Calculated properties

Compound & Symmetry & Case & Theory & Result \\
\hline
Ba$_4$SiGeS$_4$Se$_4$ & Pm & -0.75% uniaxial strain along [010] & PBEsol & energy difference ΔE with respect to the unstrained lattice 0.294 meV/atom; σ (uniaxial, tension positive) -0.457 GPa \\
AgCd2InS4 & I-42m & -4.5% biaxial strain in the (001) plane & r²SCAN+D3(BJ)-ATM & energy difference ΔE with respect to the unstrained lattice 14.94 meV/atom; mean in-plane stress σ$_∥$ (positive = tensile) -2.231 GPa \\